DFT results

Zn4S2SeTe (Pm); PET-OMAD-S (machine-learned potential); bulk modulus: 63 GPa